At the DD-RSH-CAM with spin-orbit coupling level, AgBaAs in P6₃/mmc shows a calculated DD-RSH-CAM minimum direct gap minus fundamental gap of 0.02 eV.

According to DD-RSH-CAM with spin-orbit coupling, rubidium tin bromide in Pnma has a calculated DD-RSH-CAM minimum direct gap minus fundamental gap of 0.00 eV.

At the DD-RSH-CAM with spin-orbit coupling level, Sr₂RaI₆ in P-31m shows a calculated DD-RSH-CAM minimum direct gap minus fundamental gap of 0.00 eV.

According to DD-RSH-CAM, (NH4)2S4 in P21212 has a calculated DD-RSH-CAM minimum direct gap minus fundamental gap of 0.16 eV.

At the DD-RSH-CAM level, Li₂NaP in Pmmn shows a calculated DD-RSH-CAM minimum direct gap minus fundamental gap of 0.01 eV.

At the DD-RSH-CAM with spin-orbit coupling level, Tl₃CsCl₄ in Im-3m shows a calculated DD-RSH-CAM minimum direct gap minus fundamental gap of 0.00 eV.

According to DD-RSH-CAM with spin-orbit coupling, Cs3BO3 in P63/m has a calculated DD-RSH-CAM minimum direct gap minus fundamental gap of 0.00 eV.

According to DD-RSH-CAM with spin-orbit coupling, InNaS₂ in R-3m has a calculated DD-RSH-CAM minimum direct gap minus fundamental gap of 0.23 eV.

At the DD-RSH-CAM with spin-orbit coupling level, In2TeSe2 in P61 shows a calculated DD-RSH-CAM minimum direct gap minus fundamental gap of 0.00 eV.

At the DD-RSH-CAM with spin-orbit coupling level, Zn₄CsP₃ in R-3m shows a calculated DD-RSH-CAM minimum direct gap minus fundamental gap of 0.27 eV.

At the DD-RSH-CAM with spin-orbit coupling level, KCdAs in P4/nmm shows a calculated DD-RSH-CAM minimum direct gap minus fundamental gap of 0.02 eV.

At the DD-RSH-CAM with spin-orbit coupling level, Zn₂LiCsBr₆ in I4/mcm shows a calculated DD-RSH-CAM minimum direct gap minus fundamental gap of 0.00 eV.

At the DD-RSH-CAM with spin-orbit coupling level, vacancy-ordered double perovskite cesium tellurium bromide shows a calculated DD-RSH-CAM minimum direct gap minus fundamental gap of 0.30 eV.

According to DD-RSH-CAM with spin-orbit coupling, AgRb₃C₄ in R-3m has a calculated DD-RSH-CAM minimum direct gap minus fundamental gap of 0.07 eV.

According to DD-RSH-CAM with spin-orbit coupling, CsPH₂ in Amm2 has a calculated DD-RSH-CAM minimum direct gap minus fundamental gap of 0.32 eV.

According to DD-RSH-CAM with spin-orbit coupling, Lu₃O₄I in Cmcm has a calculated DD-RSH-CAM minimum direct gap minus fundamental gap of 0.15 eV.

At the DD-RSH-CAM with spin-orbit coupling level, Cu2ZnSiSe4 in Pmn21 shows a calculated DD-RSH-CAM minimum direct gap minus fundamental gap of 0.00 eV.

According to DD-RSH-CAM with spin-orbit coupling, elpasolite AlNaRb₂F₆ has a calculated DD-RSH-CAM minimum direct gap minus fundamental gap of 0.00 eV.

At the DD-RSH-CAM level, Mg(ClO4)2·4H2O in C2/m shows a calculated DD-RSH-CAM minimum direct gap minus fundamental gap of 0.12 eV.

At the DD-RSH-CAM with spin-orbit coupling level, Al₂CuLiSe₄ in I-4 shows a calculated DD-RSH-CAM minimum direct gap minus fundamental gap of 0.00 eV.

At the DD-RSH-CAM with spin-orbit coupling level, Hg₂As₃Br in C2/c shows a calculated DD-RSH-CAM minimum direct gap minus fundamental gap of 0.41 eV.

According to DD-RSH-CAM, olivine-type Mg₂SiS₄ has a calculated DD-RSH-CAM minimum direct gap minus fundamental gap of 0.00 eV.

According to DD-RSH-CAM with spin-orbit coupling, TiAg₂Br₆ in R-3 has a calculated DD-RSH-CAM minimum direct gap minus fundamental gap of 0.04 eV.

According to DD-RSH-CAM with spin-orbit coupling, barium azide in I422 has a calculated DD-RSH-CAM minimum direct gap minus fundamental gap of 0.08 eV.

At the DD-RSH-CAM with spin-orbit coupling level, ZnGeAsP in I2₁2₁2₁ shows a calculated DD-RSH-CAM minimum direct gap minus fundamental gap of 0.04 eV.

According to DD-RSH-CAM with spin-orbit coupling, Zn₂CuCa₂P₃ in P6₃/mmc has a calculated DD-RSH-CAM minimum direct gap minus fundamental gap of 0.48 eV.

According to DD-RSH-CAM, calcium thioaluminate in I-4 has a calculated DD-RSH-CAM minimum direct gap minus fundamental gap of 0.00 eV.

According to DD-RSH-CAM with spin-orbit coupling, Cs2SBr6 in Fm-3m has a calculated DD-RSH-CAM minimum direct gap minus fundamental gap of 0.19 eV.

At the DD-RSH-CAM with spin-orbit coupling level, LiAgI2 in I41/amd shows a calculated DD-RSH-CAM minimum direct gap minus fundamental gap of 0.70 eV.

At the DD-RSH-CAM level, Ca₃BN₃ in P4/mmm shows a calculated DD-RSH-CAM minimum direct gap minus fundamental gap of 0.01 eV.

At the DD-RSH-CAM with spin-orbit coupling level, LuTl₂LiF₆ in Fm-3m shows a calculated DD-RSH-CAM minimum direct gap minus fundamental gap of 0.00 eV.

At the DD-RSH-CAM with spin-orbit coupling level, Bi₂LuO₄I in P4/mmm shows a calculated DD-RSH-CAM minimum direct gap minus fundamental gap of 0.30 eV.